Calculations on zinc-blende SiGe with GGA-PBEsol yield a V/N of 21.5 Å^3/atom. Calculations on Ge2Si3C3Sn2 (P3m1) with rev-vdW-DF2 yield an enthalpy of formation of 0.33 eV per atom.